Computed values

We ran DFT (r2SCAN) on Co (P63/mmc) (in tension along [10-10], other stresses relaxed) (remark: past the first instability in PBEsol) and found that its true tensile stress (at 12.5% tensile strain) is 19.6 GPa, its true tensile stress (at 13.1% tensile strain) is 19.8 GPa, its true tensile stress (at 13.8% tensile strain) is 20.1 GPa, its true tensile stress (at 14.4% tensile strain) is 20.4 GPa, its true tensile stress (at 15% tensile strain) is 20.8 GPa and its true tensile stress (at 15.6% tensile strain) is 21.1 GPa.
We ran r²SCAN+rVV10 on the band of the Ir-C stretch of CH2 bonded to C and Ir (one mode per cell) at the reacting site before the step Et* + H* → C2H6 (earlier: C2H6 dissociates at a bond to H) on clean (111) surface of iridium (1.0 nm² cell) and found that its mean length of the stretching bonds is 2.131 Å, its Cartesian force constant between the bond's two atoms (along the bond) is 6.2 eV/Å² and its share of the named motion in the band is 77 %.
We ran RPBE//rev-vdW-DF2 on HCOOH* on Mo(321) at an acac precoverage of 1.8 nm⁻² (1.67 nm² cell, acac: acetylacetonate) (remark: the same calculation in rev-vdW-DF2 missed its lab check on clean surfaces; the layer has a lower arrangement that the search missed) and found that its adsorption energy (negative if bound) is -0.88 eV.
We ran rev-vdW-DF2 on the band of the O-H stretch of hydrogen-bonded OH bonded to Si (the higher in wavenumber of 2 such; one mode per cell) at the reacting site before the step O-H* + O-MoCl4* → (O)2MoCl3* + HCl (earlier: MoCl5 binds at O-H and loses Cl as HCl) on amorphous SiO2 slab bearing 4.1 OH per square nanometer of surface (1.5 nm² cell) (remark: not checked against measurements; one small patch, and a learned potential made the glass) and found that its infrared intensity (per cell, field normal to the surface) is 4.7 km/mol.
We ran hybrid DFT (HSE06) on an N vacancy near the interface of Al2O3 on Al0.25Ga0.75N(0001) (0.9 Å into the Al0.25Ga0.75N from interface 2, the N face, (000-1), of Al0.25Ga0.75N against Al2O3, at a site bonded to 1 Al + 3 Ga) (remark: one site in one model; the defect moves or rebonds away from this site; includes a wider rearrangement of the stack; not converged with the cell's size; this method missed its lab check) and found that its transition level above valence band of Al0.25Ga0.75N (+3/+1) is 1.25 eV, its transition level below conduction band of Al0.25Ga0.75N (+3/+1) is 2.47 eV, its transition level above valence band of amorphous Al2O3 (+3/+1) is 2.28 eV and its transition level below conduction band of amorphous Al2O3 (+3/+1) is 3.16 eV.
We ran DFT (r2SCAN) on a Ga atom (bonded to 6 O; to 5 O without the defect; 2.58 Å from the defect) at interstitial H (charge -1; as a hydroxyl; nearest metals Ga at 2.4 Å, Ga at 2.4 Å, Ga at 2.6 Å, Ga at 2.6 Å and Ga at 2.6 Å) in amorphous Ga2O3 (a-Ga2O3) (remark: not checked against measurements; a learned potential made the glass; metals trap two of the electrons; includes a lasting rearrangement of the glass; without the cell's charged background, about 0.2 eV higher per unit of positive charge; with the core hole its sign may differ) and found that its initial-state Ga 1s binding-energy shift (relative to its element's mean in the defect-free film) is -0.33 eV and its initial-state Ga 1s binding-energy shift (relative to the same atom without the defect) is 0.01 eV.
We ran hybrid DFT (HSE06) on an added O atom (bonded to 2 Si at 1.61 to 1.79 Å with an angle of 148°; 2.6 Å into the amorphous Si3N4 from the interface) at interstitial O (charge -2; 2.6 Å into the amorphous Si3N4 from the interface) in a stack of SiO2/Si3N4 stack (remark: one small model of the interface) and found that its intrinsic-atomic-orbital (IAO) charge of O (ground state) is -0.93 e.
When a Si atom (in C4H13N2Si; bonded to H and 2 N, and to O of the surface) of the adsorbed product of the step O-H* + SiH(NMe2)3 → O-SiH(NMe2)2* + HNMe2 on chlorinated α-phase Al2O3(0001) bearing 5.1 terminal chlorine (Cl) and 5.1 bridging OH groups per nm² (coverage 0.73 per nm²) is calculated with r²SCAN ΔSCF on r²SCAN+rVV10 geometries (remark: its lab check passed, but had no case like this; the product may have lower forms), the core-level Si 2p3/2 binding energy (from the vacuum level of the adsorbate-free surface, calibrated to one measured line) is 108.70 eV.
We ran TASK on O interstitial near the amorphous La2O3/amorphous SiO2 interface (1.8 Å into the amorphous La2O3 from interface 1, bonded to 4 La at charge +2, bonded to 4 La at charge -2) (remark: one site in one model; the defect moves or rebonds away from this site; not converged with the cell's size; its depth differs with its charge; the same calculation in HSE06 missed its lab check) and found that its transition level above valence band of amorphous La2O3 (+2/0) is 0.60 eV.
When a complex of a Ca substitutional on Al and a H interstitial (Ca_{Al}–H_{i}) in AlN (net spin 0 μB at charge 0 and 1 μB at charge -1, in a metastable form at charge -1) is calculated with DD-r²SCAN (remark: one charge is never the lowest (negative U); one vibration describes it poorly; from an extrapolated curve; such values missed their lab check), the Huang Rhys factor (charge -1, from the geometry of charge 0) is 20.
We ran RPBE on r²SCAN+rVV10 geometries on one Li atom on free-standing pristine monolayer 1H-MoS2, at 6% biaxial tension (remark: not checked against measurements; assumes that the spin changes freely) and found that its barrier to pass through the sheet from where it lands is 3.10 eV.
We ran RPBE ΔSCF on r²SCAN+rVV10 geometries on a C atom (bonded to H and 2 C, and to Ru of the surface; one of 4 alike) of intact adsorbed phenol on bare RuAl(110) (coverage 1.00 per nm²) (remark: its lab check passed, but had no case like this) and found that its core-level C 1s binding energy (from the Fermi level, calibrated to one measured line) is 284.27 eV.
We ran LC-ωPBE-D3(BJ)/SMD//B3LYP-D4 on the formation of NH3 and AlCl2(OH)(H2O) from H2O and AlCl2(NH2)(H2O) in aqueous solution (undissociated molecules at 1 mol/L in pure water, no explicit solvent) (remark: checked against only a few measurements) and found that its Gibbs energy of reaction at 25 °C is 38.7 kJ/mol.
When diffusion of interstitial H in Ta5N6 (P63/mcm) (no tunneling, in the fastest direction, along [001]) is calculated with r²SCAN+rVV10 + harmonic transition-state theory on rescaled r²SCAN geometries and vibrations (remark: not checked against measurements; the real crystal is probably full of vacancies, unlike this ideal one; most of the impurity would be trapped at vacancies, so a measured diffusivity would be lower), the log10 of the diffusivity in m²/s (100 °C) is -28.4, the log10 of the diffusivity in m²/s (400 °C) is -18.3, the log10 of the diffusivity in m²/s (800 °C) is -13.6, the activation energy of diffusion (Arrhenius slope at 400 °C) is 1.68 eV and the log10 of the diffusion prefactor D0 in m²/s (400 °C) is -5.7.
We ran B3LYP-D4/C-PCM on the second transition state in the aqueous cleavage of the Si-O bond of Si(OH)2F-OSi(OH)3 (a cluster model of SiO2) by water (1 further explicit water, in pure water, associative path; at this point: 2 H transfers) and found that its Si-O distance (bond to the leaving group) is 1.765 Å and its magnitude of the imaginary frequency is 158 cm-1.
We ran LAK + Landauer transport on Ag substituting for Al at the (211) twin boundary in θ-CuAl2 (2.71 solute atoms per nm²) (remark: the same calculation in r2SCAN missed its lab check on pure metals' clean boundaries; may include another fault beside the boundary; may not be converged) and found that its specific resistance added to the clean boundary's is 0.272 fΩ m², its specific resistance is 1.22 fΩ m², its mean electron reflection probability is 53.2 % and its Landauer conductance per area is 0.4363 ×10¹⁵ S/m².
We ran DD-r²SCAN on a complex of a C interstitial and an O interstitial (C_{i}–O_{i}) in 4H-SiC (P63mc) (net spin 0 μB at charge +2 and 1 μB at charge +1) (remark: from an extrapolated curve; such barriers missed their lab check, and real ones can be far lower) and found that its classical capture barrier from the configuration-coordinate curves (electron capture at charge +2) is 2.49 eV.
We ran HSE06 on r²SCAN geometries on an O atom (bonded to 3 In; to 4 In without the defect; 2.61 Å from the defect) at an O vacancy (charge +2; the missing O was bonded to 2 In and 1 Zn; nearest metals Zn at 1.5 Å, In at 2.1 Å, Zn at 2.7 Å, In at 2.9 Å and Zn at 3.1 Å) in amorphous In-Zn oxide (In:Zn = 2:1) (remark: such values missed their lab check; a learned potential made the glass) and found that its quadrupole coupling C_Q of ¹⁷O is 2.61 MHz.
We ran B2GP-PLYP-D3(BJ)//ωB97X-D3(BJ) on the gas-phase dissociative ionization e⁻ + W(CO)5(py) → W(CO)4(py)⁺ + CO + 2 e⁻ (py: pyridine) (remark: not checked against measurements) and found that its thermochemical threshold energy at 0 K is 9.06 eV.
We ran ωB97X-D3(BJ) on the reactant complex of the gas-phase protolysis Al(OH)2F + H2O → Al(OH)3 + HF (singlet) and found that its H-F distance (bond that the reaction forms) is 3.55 Å and its H-F Mayer bond order (bond that the reaction forms) is 0.00.
We ran RPBE//r²SCAN+rVV10 on the etch step (*C)2(*CF)CF + H(g) → (*C)(*CF)CHF + *C• (H• breaking the C-C back bond) on diamond(100)-(2×1), with one F on each dimer atom (1.01 nm² cell) (remark: not checked against measurements) and found that its adsorption energy before reaction (negative if bound) is 0.03 eV and its reaction energy (from the separated reactants to the product) is 1.71 eV.
When aq. H2O2 oxidation of GeH2(OH)-SeGeH3 (Ge-Se bond, GeSe cluster model) (3 further explicit waters, etchant at 1 mol/L, an alternative to the lowest path found, multistep oxidation) is calculated with PBE0-D3(BJ)/SMD//B3LYP-D4 (remark: this method missed its lab check), the Gibbs energy barrier at 25 °C (largest rise from the reactants or any minimum reached first) is 116.8 kJ/mol.
When the aqueous-phase oxidation of Ge(OH)3-SiH3 at its Ge-Si bond by a peracetic acid/HF mixture (SiGe cluster model) (3 further explicit waters, etchant at 1 mol/L, its parts already together, multistep oxidation) is calculated with ωB97M-V/SMD//B3LYP-D4 (remark: this method missed its lab check; the vibrations don't confirm a saddle), the Gibbs energy of the eighth transition state relative to the separated reactants (H transfer, 25 °C) is -1.6 kJ/mol.
We ran PBEsol on HSE06 geometries on a Ga vacancy (charge -3; 6.1 Å into the GaN from the interface at the Ga face (0001) of GaN; nearest its centre are N at 2.1 Å, N at 2.1 Å and N at 2.1 Å) in a stack of Al2O3 on GaN(0001) (remark: atoms' shifts narrowly missed their lab check; one small model of the interface; the glass has partly ordered) and found that its initial-state N 1s binding-energy shift caused by the defect (mean over 3 atoms 2.1 Å from the defect's centre) is -2.44 eV, its initial-state N 1s binding-energy shift caused by the defect (one atom 2.3 Å from the defect's centre) is -2.35 eV, its initial-state Ga 2p binding-energy shift caused by the defect (one atom 3.0 Å from the defect's centre) is -1.32 eV, its initial-state Ga 2p binding-energy shift caused by the defect (mean over 6 atoms 3.1 Å from the defect's centre, the lower in value of 2 sorts there) is -1.34 eV, its initial-state Ga 2p binding-energy shift caused by the defect (mean over 3 atoms 3.1 Å from the defect's centre, the higher in value of 2 sorts there) is -1.30 eV and its initial-state Ga 2p binding-energy shift caused by the defect (mean over 2 atoms 3.2 Å from the defect's centre) is -1.33 eV.